dissociation of adsorbed RuCl₄ into adsorbed RuCl₃ and Cl on C₂H₅-precovered Ru(0001) (4.9 C₂H₅ per nm²), slab area 1.02 × 10⁻¹⁴ cm² per cell by harmonic transition-state theory on r2SCAN+rVV10//rev-vdW-DF2 (remark: the same calculation in rev-vdW-DF2 missed its lab check on clean surfaces' barriers; the layer rearranges into a higher form than its reference, and a lower one may exist; the layer has a lower arrangement that the search missed; the barrier may be too high, as the path starts above the reactants' lowest state; the search may have missed a lower arrangement of the layer; may be too fast, as any rise to the separated fragments isn't counted; may be bound too weakly, as this method favours another spin) → log10 of the forward rate constant in s⁻¹ (200 °C) 1.0, log10 of the forward rate constant in s⁻¹ (300 °C) 3.0, log10 of the forward rate constant in s⁻¹ (400 °C) 4.4
reaction Rh(acac)(cod)* → Rh(CH3C(O)CHC(CH2)O)(cod)* + H* on Rh(211) precovered with 1.1 acac per nm², 1.78 nm² cell, acac: acetylacetonate, cod: 1,5-cyclooctadiene by harmonic transition-state theory on optB88-vdW//rev-vdW-DF2 (remark: the same calculation in rev-vdW-DF2 missed its lab check on clean surfaces' barriers; may be too fast, as any rise to the separated fragments isn't counted) → log10 of the forward rate constant in s⁻¹ (200 °C) 8.6, log10 of the forward rate constant in s⁻¹ (300 °C) 9.3, log10 of the forward rate constant in s⁻¹ (400 °C) 9.8, log10 of the reaction probability per collision from the gas (300 °C, if the layer doesn't block it) 0.0
the reaction Ir(CH2CHCHCH2)(Cp)* + H* → Ir(CH2CHCHCH2)* + CpH* on Ir(211) precovered with 5.5 H per nm², 1.82 nm² cell by harmonic transition-state theory on optB88-vdW//rev-vdW-DF2 (remark: the same calculation in rev-vdW-DF2 missed its lab check on clean surfaces' barriers; the barrier may be far too high, as the path may not begin at the reactant's lowest pose; the barrier may be too low, as DFT didn't follow the whole path; a lower path may have been missed; DFT didn't follow the whole path; the saddle is mainly another motion than the bond's breaking; may be too fast, as any rise to the separated fragments isn't counted) → log10 of the forward rate constant in s⁻¹ (200 °C, per site at unit coverages) -11.3, log10 of the forward rate constant in s⁻¹ (300 °C, per site at unit coverages) -7.1, log10 of the forward rate constant in s⁻¹ (400 °C, per site at unit coverages) -4.2
reaction MoH2(EtCp)2* → MoH2(cyclo[C(CHCH3)CHCHCHCH])(EtCp)* + H* on Mo(110) precovered with 1.7 (EtCp) per nm², slab area 1.75 × 10⁻¹⁴ cm² per cell by harmonic transition-state theory on rev-vdW-DF2 (remark: this method missed its lab check on clean surfaces' barriers; an adsorbate's ring lies on the surface, and has nearly left its metal; may be too fast, as any rise to the separated fragments isn't counted) → log10 of the forward rate constant in s⁻¹ (200 °C) 6.0, log10 of the forward rate constant in s⁻¹ (300 °C) 7.2, log10 of the forward rate constant in s⁻¹ (400 °C) 8.1
the reaction Al(N(CH3)3)* → Al* + N(CH3)3* on Al-terminated NiAl(100) by harmonic transition-state theory on optB88-vdW//rev-vdW-DF2 (remark: the same calculation in rev-vdW-DF2 missed its lab check on barriers) → log10 of the forward rate constant in s⁻¹ (200 °C) 5.1, log10 of the forward rate constant in s⁻¹ (300 °C) 6.6, log10 of the forward rate constant in s⁻¹ (400 °C) 7.7, log10 of the backward rate constant in s⁻¹ (300 °C, per site at unit coverages) 7.1
reaction RuCp2* → Ru(Cp)* + (Cp)* on Al-terminated RuAl(100) precovered with 16.1 H per nm², slab area 1.61 × 10⁻¹⁴ cm² per cell by harmonic transition-state theory on r2SCAN+rVV10//rev-vdW-DF2 (remark: the same calculation in rev-vdW-DF2 missed its lab check on clean surfaces' barriers; the saddle is mainly another motion than the bond's breaking; may be too fast, as any rise to the separated fragments isn't counted) → log10 of the forward rate constant in s⁻¹ (200 °C) -4.0, log10 of the forward rate constant in s⁻¹ (300 °C) -1.2, log10 of the forward rate constant in s⁻¹ (400 °C) 0.8